Computed values

When rhombohedral CuPt3Ge6 in R-3m, #166 (uniaxial strain ∥ [0001]: +1%) is calculated with mBEEF, the density of states within about 0.2 eV of the Fermi level is 0.332 states/eV per atom.